Calculated properties

## SiCl2CH3(ads) → SiClCH3(ads) + Cl(ads) on HfSi(210) (Si termination, b < c < a setting)
harmonic transition-state theory on RPBE//rev-vdW-DF2 results
log10 of the forward rate constant in s⁻¹ (200 °C): 12.3
log10 of the forward rate constant in s⁻¹ (300 °C): 12.4
log10 of the forward rate constant in s⁻¹ (400 °C): 12.5
log10 of the backward rate constant in s⁻¹ (300 °C, per site at unit coverages): 8.8

## a-In-Ga-O (cation ratio In:Ga = 1:5), O atom (bonded to 3 Ga; 3.76 Å from the defect) at interstitial H (charge +1; as a hydroxyl; nearest metals Ga at 2.5 Å, In at 2.6 Å, Ga at 2.6 Å, In at 2.6 Å and Ga at 2.7 Å)
DFT-r2SCAN results
remark: such values missed their lab check; a learned potential made the glass
quadrupole coupling C_Q of ¹⁷O: 6.74 MHz
field-gradient asymmetry η: 0.08

## a-In-Ga-O (cation ratio In:Ga = 1:1), Ga atom (bonded to 5 O at 1.85 to 2.10 Å), defect-free quenched configuration #7
DFT-r2SCAN results
remark: such values missed their lab check; a learned potential made the glass
quadrupole coupling C_Q of ⁷¹Ga: -17.9 MHz
field-gradient asymmetry η: 0.88

## TiN/o-Hf0.5Zr0.5O2/TiN stack in short circuit ((001)-oriented Pca2_1 film, Ti-terminated (111) electrodes), 8 cation planes thick, ordered alloy, rock-salt TiN strained to fit the film, abrupt single-domain model, polarization counted from cubic fluorite, polarized from bottom to top, with one added H atom between cation planes 7 and 8 from the bottom, one per 79 Å², neutral cell, planes counted from the interface that the polarization points away from
r2SCAN+rVV10 results
remark: not checked against measurements; the film became distorted at an interface
defect-induced band shift relative to the Fermi level in cation plane 1: 0.00 eV
defect-induced band shift relative to the Fermi level in cation plane 2: 0.03 eV
defect-induced band shift relative to the Fermi level in cation plane 3: 0.06 eV
defect-induced band shift relative to the Fermi level in cation plane 4: 0.09 eV
defect-induced band shift relative to the Fermi level in cation plane 5: 0.10 eV
defect-induced band shift relative to the Fermi level in cation plane 6: 0.12 eV